Calculated properties

We ran HSE06 on lithium orthoplumbate in Cmcm and found that its calculated smallest direct gap is 3.01 eV.

We ran HSE06 on Ca12Be17O29 in F-43m and found that its calculated smallest direct gap is 5.05 eV.

When In3GaO6 in Ia-3 is calculated with HSE06, the calculated smallest direct gap is 2.82 eV.

When Mg2SnGeP4 in I-4 is calculated with HSE06, the calculated smallest direct gap is 2.25 eV and the calculated electronic band gap E_g with SOC included is 2.23 eV.